Compound	Case	Theory	Remark	Result
a free-standing (101) film of 8 cation layers cut from polar orthorhombic (Pca21) HfO2	polar axis c, with 3 H2O taken up on each face and 1 × (H⁺ taken off on the positive face and H⁺ added on the negative face) per 36 Å² cell	r2SCAN+rVV10	not checked against measurements	mean Bader charge of H2O bound to no cations (at the polarization's negative face) -0.01 e; mean bond length of H2O bound to 1 cation (at the polarization's negative face) 2.23 Å; mean Bader charge of H2O bound to 1 cation (at the polarization's negative face) 0.01 e
a free-standing (100) film of 6 cation layers cut from polar orthorhombic (Pca21) Hf0.5Zr0.5O2	polar axis c, Hf and Zr in alternate planes, with 4 H2O taken up on each face per 26 Å² cell	r2SCAN+rVV10	not checked against measurements	mean Bader charge of H2O bound to no cations (at the polarization's negative face) 0.00 e